1. Sr2GeSe3 (P-3m1, no. 164): PBEsol B_0 51 GPa
2. ScTi4Cu (P4/mmm): PBEsol B_0 100 GPa
3. Cd2Ni3Si (R-3m, no. 166): PET-OMat-S (machine-learned potential) B_0 138 GPa
4. Li2AcBSe3S (Cm): PBEsol B_0 58 GPa
5. Zr2TaSe4Te2 (C2/m): r2SCAN+D3(BJ) B_0 30 GPa
6. NbMoRh2Pt2Zn2 (C222): PBEsol B_0 244 GPa
7. ordered AlP0.75As0.25 (Pmm2, no. 25): GFN1-xTB (tight binding) B_0 70 GPa
8. ScLaO3 (C2/c, no. 15): MACE-MPA-0 (machine-learned potential) B_0 140 GPa
9. SrCa2Ag2Zn (C2/m, no. 12): PET-OMAD-S (machine-learned potential) B_0 36 GPa
10. MoWPt8 (P4/m): HSE06 B_0 300 GPa
11. SrAuSi (P-6m2, no. 187): optPBE-vdW B_0 60 GPa
12. NaMgBi (F-43m, no. 216): PET-OMAD-S+D3(BJ) (machine-learned potential) B_0 31 GPa